Simulation summary

Crystal; Symmetry; System; Method; Result; expt.
monoclinic zirconia; P2_1/c; -; DFT-PBEsol; "lowest zone-center optical phonon frequency (negative if imaginary) 107.2 cm⁻¹; orientation-averaged phonon thermal conductivity at room temperature 10.53 W/m·K; isotopically pure lattice thermal conductivity κ_pure at room temperature, averaged over x, y and z 10.64 W/m·K"; thermal conductivity 7.1 W/(m K) (monoclinic, ceramic, 298 K)
Au2In; Fd-3m; -; DFT-PBEsol; lowest zone-center optical phonon frequency (negative if imaginary) -58.02 cm⁻¹; -
YAlWO6; P312; -; DFT-PBEsol; "lowest zone-center optical phonon frequency (negative if imaginary) 125.7 cm⁻¹; mean electronic dielectric constant ε∞ 4.554; orientation-averaged phonon thermal conductivity at room temperature 6.382 W/m·K; phonon thermal conductivity κph in the plane normal to c at room temperature 6.807 W/m·K; c-axis lattice thermal conductivity at room temperature 5.532 W/m·K; isotopically pure lattice thermal conductivity κ_pure at room temperature, averaged over x, y and z 6.396 W/m·K"; -
Li2SiS3; Cmc2_1; under 4 GPa; DFT (r2SCAN); "lowest zone-center optical phonon frequency (negative if imaginary) 88.97 cm⁻¹; mean electronic dielectric constant ε∞ 4.244; direction-averaged n(0) 2.060"; -
Tl2GeClBr3; Immm; -; BEEF-vdW; lowest zone-center optical phonon frequency (negative if imaginary) -132.6 cm⁻¹; -
Rb3AgBr2; I4/mmm; -; MACE-MPA-0 (machine-learned potential); lowest zone-center optical phonon frequency (negative if imaginary) 25.15 cm⁻¹; -
CsHgBiF6; P312; -; DFT (r2SCAN); "lowest zone-center optical phonon frequency (negative if imaginary) -36.95 cm⁻¹; mean electronic dielectric constant ε∞ 2.330; direction-averaged n(0) 1.526; refractive index difference ne − no -0.139"; -
RbNaIn2Si2; P4mm; -; PET-MAD-S 1.6 (machine-learned potential); lowest zone-center optical phonon frequency (negative if imaginary) 70.91 cm⁻¹; -
PbSi5; C2/m; (001) biaxial strain, ε = -1.2%; DFT-PBEsol; lowest zone-center optical phonon frequency (negative if imaginary) 33.51 cm⁻¹; -
geikielite (MgTiO3); R-3; -2.4% uniaxial strain along [1-100]; DFT (r2SCAN); "lowest zone-center optical phonon frequency (negative if imaginary) 226.4 cm⁻¹; mean electronic dielectric constant ε∞ 4.375; direction-averaged n(0) 2.092"; unstrained MgTiO3 (geikielite (hexagonal), R-3): refractive index 2.19 (mean index)
Pt5Ag; Cmmm; on the lattice of Pt5Cu; MACE-MPA-0 (machine-learned potential); lowest zone-center optical phonon frequency (negative if imaginary) 98.54 cm⁻¹; -
POFCl2; P2_1/c; under 6 GPa; rVV10; lowest zone-center optical phonon frequency (negative if imaginary) 65.22 cm⁻¹; -
L12 Pt3Pb; -; -; DFT-PBEsol; lowest zone-center optical phonon frequency (negative if imaginary) 84.50 cm⁻¹; -
CdSe; R3m; -1% uniaxial strain along [1-100]; PET-MAD-S 1.6 (machine-learned potential); lowest zone-center optical phonon frequency (negative if imaginary) 24.29 cm⁻¹; -
Cu3NiAl8; Pm-3m; -; hybrid DFT (HSE06); lowest zone-center optical phonon frequency (negative if imaginary) 157.4 cm⁻¹; -
Rb6Au2IBr3; C2; -; DFT-PBEsol; "lowest zone-center optical phonon frequency (negative if imaginary) 30.94 cm⁻¹; mean electronic dielectric constant ε∞ 3.012; direction-averaged n(0) 1.736"; -
aluminum antimonate; P2_1; -; MACE-MPA-0 (machine-learned potential); lowest zone-center optical phonon frequency (negative if imaginary) -42.55 cm⁻¹; -
YV2Ga2; I4/mmm; under 5 GPa; HISS; lowest zone-center optical phonon frequency (negative if imaginary) 156.9 cm⁻¹; -
CaZn2PBr3; Pm; -; DFT (r2SCAN); lowest zone-center optical phonon frequency (negative if imaginary) 37.93 cm⁻¹; -
Zn2SSe; I-42d; biaxially strained by +1% in the (110) plane, cell otherwise fixed; DFT (r2SCAN); lowest zone-center optical phonon frequency (negative if imaginary) 80.74 cm⁻¹; -
Mo2CoB2; Immm; biaxially strained by +1% in the (001) plane, cell otherwise fixed; DFT (r2SCAN); lowest zone-center optical phonon frequency (negative if imaginary) 211.4 cm⁻¹; -
HfTiSi; P4/nmm; +0.8% [110] uniaxial strain; DFT-PBEsol; lowest zone-center optical phonon frequency (negative if imaginary) 106.0 cm⁻¹; -
GaAlN2; P4/nmm; -; DFT (r2SCAN); "lowest zone-center optical phonon frequency (negative if imaginary) 162.8 cm⁻¹; orientation-averaged phonon thermal conductivity at room temperature 20.70 W/m·K; phonon thermal conductivity κph in the plane normal to c at room temperature 22.97 W/m·K; c-axis lattice thermal conductivity at room temperature 16.15 W/m·K; isotopically pure lattice thermal conductivity κ_pure at room temperature, averaged over x, y and z 20.82 W/m·K"; -
InGa4N2As3; R3m; under 6 GPa; PET-OMAD-S (machine-learned potential); lowest zone-center optical phonon frequency (negative if imaginary) 28.04 cm⁻¹; -